[r2SCAN] Pd4Y3 (R-3, #148): ε′(633 nm) = -4.5, optical dielectric constant (imaginary part, 633 nm) = 13
[r2SCAN+rVV10] AlAcSrS4 (P2_1/m, #11): me* (2° from [001]) = 0.51 m_e, electron mass parallel to the b-axis = 0.71 m_e, conduction-band effective mass 2° off the bc-plane normal = 0.83 m_e
[r2SCAN] U2PtAl3 (P63/mmc): uranium 6d density of states at the Fermi energy per eV per uranium atom = 0.48, uranium 5f density of states at the Fermi energy per eV per uranium atom = 1.68, platinum 5d density of states at the Fermi energy per eV per platinum atom = 0.20, aluminum 3p density of states at the Fermi energy per eV per aluminum atom = 0.19
[r2SCAN+U shifted to the HSE06 gap] WSnF5 (C2/c, #15): direct absorption onset at α = 1 μm⁻¹ = 3.43 eV, calculated optical absorption onset relative to Eg = 0.60 eV, direct absorption onset at α = 10 μm⁻¹ = 4.59 eV, 589 nm absorption coefficient due to k-conserving transitions = 0.00 per μm, photovoltaic efficiency limit of a 0.5 μm film from direct optical transitions = 1.9 %